Computed values

## monoclinic AgSi2P3 [Cc, monoclinic]
HSE06 with spin-orbit coupling results
offset of the lowest direct bandgap above the fundamental bandgap (HSE06 hybrid functional with spin–orbit interaction): 0.01 eV
spin–orbit lowering of the HSE06 gap E_g: 0.00 eV

## Tl11CuPa4F32 [Cm]
PBE0 results
ρ_calc: 6.68 g/cm^3
decomposition energy (negative if stable): 17 meV per atom

## trigonal Ta2NaN3 [P-3m1, trigonal]
r²SCAN results
formation energy per atom: -1.10 eV/atom

## orthorhombic NbCs3S4 [Pnma, orthorhombic]
HSE results
magnetic moment: 0.00 μ_B/atom